{"formula": "Rb4NbSbCl12", "sg": "P4/mmm", "xc": "r²SCAN+rVV10", "density [g/cm³]": 3.18, "energy above competing phases [meV/atom]": 3, "cohesive energy [eV/atom]": 3.43}
{"formula": "Tl5InTe3", "sg": "P31m", "xc": "HSE06 hybrid DFT", "theoretical band gap [eV]": 0.1}
{"formula": "BaZnOTe", "sg": "Cmcm", "xc": "HSEsol", "net moment [μB/atom]": 0.0}
{"formula": "ScIrGa", "sg": "Pnma", "xc": "r2SCAN meta-GGA", "energy of formation [eV/atom]": -0.9}
{"formula": "K2CuNbSe4", "sg": "Fddd", "xc": "r2SCAN meta-GGA", "net moment [μB/atom]": 0.0}
{"formula": "K2FeVBr6", "sg": "P21/c", "case": "transition: Curie", "xc": "r²SCAN+U fit to orders, Monte Carlo", "Curie temperature by the fit to orders [K]": 22}
{"formula": "Ca2RuO4", "sg": "Pbca", "xc": "HSE06 hybrid DFT", "theoretical least direct gap [eV]": 2.08}
{"formula": "BaCaSn", "sg": "Pnma", "xc": "r²SCAN+rVV10", "net moment [μB/atom]": 0.0}